Calculated properties

An O atom (neighbours Ga at 1.89 Å (which has 5 O), Ga at 1.98 Å (5 O), In at 2.12 Å (5 O)) in non-crystalline In-Ga oxide of metal composition In:Ga = 2:1 (defect-free, quenched sample 6, 1 eV broadening, energy scale calibrated to ZnO's measured peak) was studied in r²SCAN with a full core hole (remark: not checked against measurements; a learned potential made the glass), where its O K-edge σ_abs at peak 1 of 2 equals 1.31 Mb and its O K-edge XANES peak height (absolute cross section, 2nd of 2 peaks) equals 0.98 Mb.
Within r²SCAN with a full core hole, an O atom (neighbours Ga at 1.82 Å (which has 4 O), Zn at 1.90 Å (4 O), In at 2.21 Å (6 O), In at 2.63 Å (6 O)) in amorphous 2:1:3 indium-gallium-zinc oxide (defect-free, quenched sample 3, 1 eV broadening, energy scale calibrated to ZnO's measured peak) (remark: not checked against measurements; a learned potential made the glass) is found to have an O K-edge σ_abs at peak 1 of 3 of 1.12 Mb, an O K-edge XANES peak height (absolute cross section, 2nd of 3 peaks) of 0.76 Mb and an O K-edge absorption cross section at the 3rd of 3 peaks of 0.40 Mb.
An O atom (of a hydroxyl; neighbours Zn at 2.03 Å (which has 4 O), Zn at 2.07 Å (4 O), In at 2.33 Å (6 O); H at 0.965 Å; 0.97 Å from the defect) at interstitial H (charge +1; as a hydroxyl; nearest metals Zn at 2.6 Å, Zn at 2.6 Å, Zn at 2.7 Å, In at 2.9 Å and Ga at 3.1 Å) in a-InGaZnO4 (cooling rate 270 K/ps) (1 eV broadening, energy scale calibrated to ZnO's measured peak) was studied in r²SCAN with half a core hole (remark: not checked against measurements; a learned potential made the glass), where its O K-edge σ_abs at peak 1 of 5 equals 1.16 Mb, its O K-edge XANES peak height (absolute cross section, 2nd of 5 peaks) equals 1.13 Mb, its O K-edge absorption cross section at the 3rd of 5 peaks equals 0.75 Mb, its oxygen K-edge X-ray absorption cross section at peak 4 of 5 equals 0.66 Mb and its oxygen K-edge X-ray absorption cross section at peak 5 of 5 equals 0.52 Mb.
Within r²SCAN with half a core hole, an O atom (neighbours Zn at 2.02 Å (which has 4 O), Zn at 2.02 Å (4 O), Zn at 2.05 Å (4 O), In at 2.15 Å (5 O); 1.66 Å from the defect) at an O vacancy (charge +2; the missing O was bonded to 1 In and 3 Zn; nearest metals Zn at 1.8 Å, In at 2.5 Å, Zn at 2.5 Å, Zn at 2.6 Å and In at 3.3 Å) in non-crystalline In-Zn oxide of metal composition In:Zn = 1:2 (1 eV broadening, energy scale calibrated to ZnO's measured peak) (remark: not checked against measurements; a learned potential made the glass; includes a lasting rearrangement of the glass) is found to have an O K-edge σ_abs at peak 1 of 3 of 0.98 Mb, an O K-edge XANES peak height (absolute cross section, 2nd of 3 peaks) of 1.01 Mb and an O K-edge absorption cross section at the 3rd of 3 peaks of 0.45 Mb.